[LAK on r²SCAN geometries] amorphous InGaZnO4 (cooled at 3 K/ps), O atom (bonded to 1 In, 1 Ga and 1 Zn at 1.85 to 2.22 Å), defect-free, quenched sample 5 (remark: such values missed their lab check; a learned potential made the glass): ¹⁷O quadrupolar coupling constant C_Q = 3.47 MHz
[LAK on r²SCAN geometries] amorphous In-Ga-Zn-O (In:Ga:Zn = 3:1:1), O atom (bonded to 3 In and 1 Ga; to 3 In and 1 Zn without the defect; 2.04 Å from the defect) at an O vacancy holding one H (charge +1; as H on metal; the missing O was bonded to 2 In and 1 Ga; nearest metals Ga at 1.6 Å, In at 2.2 Å, In at 2.6 Å, In at 3.2 Å and In at 3.6 Å) (remark: such values missed their lab check; a learned potential made the glass): ¹⁷O quadrupolar coupling constant C_Q = -3.46 MHz
[HSE06 on r²SCAN geometries] amorphous In-Ga-Zn-O (In:Ga:Zn = 10:1:1), O atom (bonded to 3 In; to 4 In without the defect; 2.65 Å from the defect) at an O vacancy (charge +2; the missing O was bonded to 3 In; nearest metals In at 2.4 Å, In at 2.6 Å, In at 2.9 Å, In at 2.9 Å and Zn at 3.2 Å) (remark: such values missed their lab check; a learned potential made the glass): ¹⁷O quadrupolar coupling constant C_Q = 5.37 MHz
[r²SCAN] amorphous Ga2O3, O atom (bonded to 4 Ga; 2.87 Å from the defect) at an O vacancy holding one H (charge +1; as H on metal; the missing O was bonded to 3 Ga; nearest metals Ga at 1.7 Å, Ga at 1.9 Å, Ga at 2.5 Å, Ga at 3.1 Å and Ga at 3.5 Å) (remark: such values missed their lab check; a learned potential made the glass): ¹⁷O quadrupolar coupling constant C_Q = -1.85 MHz, quadrupole asymmetry parameter η = 0.31